{"formula": "amorphous Al2O3 with 7.2 F atoms/nm²", "case": "surface Al atom (bonded to F and 4 O, and to N of the adsorbate; 1.7 Å below the adsorbate-free surface's top heavy atom) beside intact adsorbed NH3, coverage 0.90 per nm²", "xc": "HSE06 ΔSCF on r²SCAN+rVV10 geometries", "remark": "its lab check passed, but had no case like this; one small patch, and a learned potential made the glass; the surface is metastable, as it has a lower form; a bond of the surface opens", "E_B(Al 2p3/2) − E_B(substrate Al 2p3/2) [eV]": 0.52}
{"formula": "clean RuAl(110)", "case": "surface Al atom (bonded to 6 Ru and 3 Al, and to C and Mo of the adsorbate; 0.1 Å below the adsorbate-free surface's top heavy atom) beside reacted Mo(CO)6 (split into C5MoO5 (on Al and Ru) and CO (on Al and Ru)), coverage 1.00 per nm²", "xc": "RPBE ΔSCF on r²SCAN+rVV10 geometries", "remark": "its lab check passed, but had no case like this; other products may be lower", "E_B(Al 2p3/2) − E_B(substrate Al 2p3/2) [eV]": 0.67}
{"formula": "clean AlN(10-10)", "case": "Al atom (bonded to 3 C, and to N of the surface) of intact adsorbed AlMe3, coverage 1.08 per nm²", "xc": "HSE06 ΔSCF on r²SCAN+rVV10 geometries", "remark": "not checked against measurements; at best metastable, as a reacted form is lower", "Al 2p3/2 binding energy shift relative to Al bonded to 3 C in gas-phase trimethylaluminum [eV]": -1.57}
{"formula": "α-cristobalite SiO2(101) with 4.9 Q³ silanols/nm²", "case": "Al atom (in C9H23Al2O2; bonded to 2 O and 2 C) of the adsorbed product of the step O-SiMe3* + [AlMe2(OiPr)]2 → O-Al2Me3(OiPr)2* + SiMe4 (earlier: SiMe3(NMe2) binds at O-H and loses NMe2 as HNMe2), coverage 0.61 per nm²", "xc": "PBEsol ΔSCF on r²SCAN+rVV10 geometries", "remark": "not checked against measurements; the product may have lower forms", "core-level Al 2p3/2 binding-energy shift (relative to Al bonded to 2 O and 2 C in gaseous [AlMe2(OiPr)]2) [eV]": 0.19}